Calculated properties

[r²SCAN] LiAlSiAs2 [R3m]: calculated least direct gap = 0.97 eV
[HSE06] Rb2YF5 [Pnma]: calculated least direct gap = 8.94 eV
[HSE06] KSbTe2 [R-3m]: calculated least direct gap = 1.66 eV
[HSE06] InGaAs2 [I-42d]: calculated least direct gap = 0.86 eV; vs observed: Ga0.5In0.5As (alloy, F-43m): band gap 0.72 eV (polycrystal, 300 K, direct, n = 5e16 to 2.5e18 cm-3, photoconductivity)
[HSE06] ZrSn2O6 [P42/mnm]: calculated least direct gap = 4.26 eV, calculated band gap with spin-orbit coupling = 4.27 eV
[HSE06] ordered Mg0.5Hg0.5As4 [C2221]: calculated least direct gap = 0.32 eV
[r²SCAN+U] GaCrVO4Cl [P-1]: calculated least direct gap = 1.59 eV
[r²SCAN] NaSrI2Br [Pnma]: calculated least direct gap = 4.46 eV